According to HSE06, O vacancy with 2 added H atoms near the amorphous La2O3/amorphous SiO2 interface (0.5 angstroms inside the La2O3 (amorphous) from interface 1) (remark: one site in one model; this method missed its lab check) has an isotropic 139La hyperfine splitting constant of the atom bearing the most spin density, in the +1 charge state of 911.3 MHz.